DFT-r2SCAN predicts that Ti3Ta2N6 (space group C2/m, no. 12) has a formation energy of -1.59 eV/atom.

DFT-r2SCAN predicts that GdAuAl2 (space group Cmcm, no. 63) has a largest atomic moment of 7.16 μB, a magnetisation of 0.00 T, a size of the spin polarisation at Fermi level of 0.0 % and a lead of parallel spins over the best other order of -21 meV per magnetic atom.

PBEsol+DMFT at 600 K gives MnFeO3 (space group Cc) (double counting: following, kelvin: 600) a magnetic ions' share of the states at the poorer edge of the gap by DMFT, taken as 0 if there is no gap or a wide band sets it of 32 %.

DFT-r2SCAN predicts that LiTiTe2 (space group P-3m1, no. 164) has a density of 5.38 g/cm³, an energy above competing phases of 0 meV/atom, a cohesive energy of 3.68 eV/atom and a states at Fermi level of 0.30 per eV per atom.

DFT-r2SCAN predicts that Ca5Si2N6 (space group C2/m) has a calculated band gap of 2.57 eV.

r2SCAN+rVV10 predicts that CsNaH2 (space group P63/mmc, no. 194) has a formation energy of -0.21 eV/atom.

r2SCAN+U predicts that KMoO3 (space group Pm-3m) has a shear modulus of 122 GPa and a Young's modulus of 303 GPa.

DFT-PBEsol predicts that chalcopyrite CuGaTe2 has a formation energy of -0.23 eV/atom. Experimentally, CuGaTe2 (I-42d) has a formation enthalpy of -168.2 kJ/mol, or -0.4358 eV/atom.

DFT-r2SCAN gives Sr2CrN3 (space group P-1) a formation energy of -1.09 eV/atom.

derived from G0W0 with the Bethe-Salpeter equation (from r2SCAN) predicts that antifluorite Na2S has a calculated mismatch between the optical gap and 5.2 eV of 0.88 eV.

DFT-r2SCAN gives LaCd3As3 (space group P63/mmc, no. 194) a calculated least direct gap of 0.62 eV.

DFT-r2SCAN gives LiBe(SO4)F (space group Cc, no. 9) a volume of 11.6 Å³/atom.

DFT-r2SCAN predicts that BeGa2S4 (space group Pc, no. 7) has a volume of 19.4 Å³/atom.

DFT-PBE gives FeZn2 (space group P4/mmm, no. 123) a volume of 15.9 Å³/atom.

DFT-r2SCAN gives LuGa2 (space group Imma, no. 74) a volume of 19.0 Å³/atom.

DFT-r2SCAN gives ZnMoO4 (space group F-43m, no. 216) an energy above competing phases of 44 meV/atom.